Computed values

r2SCAN+rVV10 gives Y2Te (space group C2/m) a plasma frequency ωp of 1.39 eV, a square root of the mean-square Fermi velocity of 1.85 ×10⁵ m/s, a bulk resistivity × electron mean free path of 55.2 ×10⁻¹⁶ Ω m², a ħω_p,min of 1.03 eV, a Drude plasma energy (maximum over directions) of 1.83 eV and a ρλ product along the best axis of 38.5 ×10⁻¹⁶ Ω m².
DFT (r2SCAN) gives LaPd2ZnAl (space group I-4m2) a plasma frequency ωp of 5.32 eV, a square root of the mean-square Fermi velocity of 6.46 ×10⁵ m/s, a bulk resistivity × electron mean free path of 11.6 ×10⁻¹⁶ Ω m², a ħω_p,min of 3.72 eV, a Drude plasma energy (maximum over directions) of 5.96 eV and a ρλ product along the best axis of 9.34 ×10⁻¹⁶ Ω m².
DFT (r2SCAN) predicts that Ni2IrSn4 (space group R-3m) has a plasma frequency ωp of 5.68 eV, a square root of the mean-square Fermi velocity of 7.93 ×10⁵ m/s, a bulk resistivity × electron mean free path of 12.4 ×10⁻¹⁶ Ω m², a ħω_p,min of 4.05 eV, a Drude plasma energy (maximum over directions) of 6.34 eV and a ρλ product along the best axis of 10.1 ×10⁻¹⁶ Ω m².
DFT (r2SCAN) gives TmMo6S8 (space group R-3) a plasma frequency ωp of 1.50 eV, a square root of the mean-square Fermi velocity of 2.09 ×10⁵ m/s, a bulk resistivity × electron mean free path of 46.9 ×10⁻¹⁶ Ω m², a ħω_p,min of 1.03 eV, a Drude plasma energy (maximum over directions) of 2.15 eV and a ρλ product along the best axis of 22.6 ×10⁻¹⁶ Ω m².
DFT (r2SCAN) gives fluorite-type LuH2 (space group Fm-3m) a plasma frequency ωp of 5.27 eV, a square root of the mean-square Fermi velocity of 7.80 ×10⁵ m/s and a bulk resistivity × electron mean free path of 13.9 ×10⁻¹⁶ Ω m².
DFT (r2SCAN) gives ZrTiAu6 (space group C2/m) a plasma frequency ωp of 3.51 eV, a square root of the mean-square Fermi velocity of 4.41 ×10⁵ m/s, a bulk resistivity × electron mean free path of 19.3 ×10⁻¹⁶ Ω m², a ħω_p,min of 3.00 eV, a Drude plasma energy (maximum over directions) of 3.79 eV and a ρλ product along the best axis of 17.5 ×10⁻¹⁶ Ω m².
DFT (r2SCAN) predicts that Rh2Zn3 (space group P4/m) has a plasma frequency ωp of 4.38 eV, a square root of the mean-square Fermi velocity of 6.85 ×10⁵ m/s, a bulk resistivity × electron mean free path of 19.0 ×10⁻¹⁶ Ω m², a ħω_p,min of 4.35 eV, a Drude plasma energy (maximum over directions) of 4.44 eV and a ρλ product along the best axis of 18.2 ×10⁻¹⁶ Ω m².
r2SCAN+rVV10 predicts that Sc3Bi2Sb (space group Immm) has a plasma frequency ωp of 2.60 eV, a square root of the mean-square Fermi velocity of 6.70 ×10⁵ m/s, a bulk resistivity × electron mean free path of 49.8 ×10⁻¹⁶ Ω m², a ħω_p,min of 2.57 eV, a Drude plasma energy (maximum over directions) of 2.63 eV and a ρλ product along the best axis of 49.1 ×10⁻¹⁶ Ω m².
DFT (r2SCAN) predicts that YSc2CBi (space group P4/mmm) has a plasma frequency ωp of 4.15 eV, a square root of the mean-square Fermi velocity of 4.52 ×10⁵ m/s, a bulk resistivity × electron mean free path of 13.4 ×10⁻¹⁶ Ω m², a ħω_p,min of 4.10 eV, a Drude plasma energy (maximum over directions) of 4.25 eV and a ρλ product along the best axis of 12.6 ×10⁻¹⁶ Ω m².
DFT (r2SCAN) predicts that Nb3Fe8Ga (space group P3m1) has a plasma frequency ωp of 2.04 eV, a square root of the mean-square Fermi velocity of 1.68 ×10⁵ m/s, a bulk resistivity × electron mean free path of 22.1 ×10⁻¹⁶ Ω m² and a degree of spin polarization of the current of -27 %.
DFT (r2SCAN) gives LaRu2As2 (space group I4/mmm) a plasma frequency ωp of 4.21 eV, a square root of the mean-square Fermi velocity of 5.29 ×10⁵ m/s, a bulk resistivity × electron mean free path of 15.1 ×10⁻¹⁶ Ω m², a ħω_p,min of 3.48 eV, a Drude plasma energy (maximum over directions) of 5.39 eV and a ρλ product along the best axis of 9.26 ×10⁻¹⁶ Ω m².
DFT (r2SCAN) gives Zn2Ga3Al7 (space group P2/m) a plasma frequency ωp of 8.20 eV, a square root of the mean-square Fermi velocity of 11.2 ×10⁵ m/s, a bulk resistivity × electron mean free path of 8.77 ×10⁻¹⁶ Ω m², a ħω_p,min of 7.59 eV, a Drude plasma energy (maximum over directions) of 8.54 eV and a ρλ product along the best axis of 8.14 ×10⁻¹⁶ Ω m².
DFT (r2SCAN) predicts that Y4RhIn3 (space group P4/mmm) has a plasma frequency ωp of 3.54 eV, a square root of the mean-square Fermi velocity of 4.94 ×10⁵ m/s, a bulk resistivity × electron mean free path of 21.3 ×10⁻¹⁶ Ω m², a ħω_p,min of 2.10 eV, a Drude plasma energy (maximum over directions) of 4.07 eV and a ρλ product along the best axis of 16.5 ×10⁻¹⁶ Ω m².
DFT (r2SCAN) predicts that Mg4NiAg2 (space group R-3m) has a plasma frequency ωp of 5.48 eV, a square root of the mean-square Fermi velocity of 7.36 ×10⁵ m/s, a bulk resistivity × electron mean free path of 12.8 ×10⁻¹⁶ Ω m², a ħω_p,min of 4.64 eV, a Drude plasma energy (maximum over directions) of 5.86 eV and a ρλ product along the best axis of 11.6 ×10⁻¹⁶ Ω m².
DFT (r2SCAN) gives BaIr2SnSb (space group P21/m) a plasma frequency ωp of 3.46 eV, a square root of the mean-square Fermi velocity of 3.90 ×10⁵ m/s, a bulk resistivity × electron mean free path of 17.5 ×10⁻¹⁶ Ω m², a ħω_p,min of 2.17 eV, a Drude plasma energy (maximum over directions) of 4.45 eV and a ρλ product along the best axis of 10.7 ×10⁻¹⁶ Ω m².
DFT (r2SCAN) gives Sr2NiIr2 (space group Immm) a plasma frequency ωp of 5.21 eV, a square root of the mean-square Fermi velocity of 7.33 ×10⁵ m/s, a bulk resistivity × electron mean free path of 13.9 ×10⁻¹⁶ Ω m², a ħω_p,min of 1.26 eV, a Drude plasma energy (maximum over directions) of 7.44 eV and a ρλ product along the best axis of 7.20 ×10⁻¹⁶ Ω m².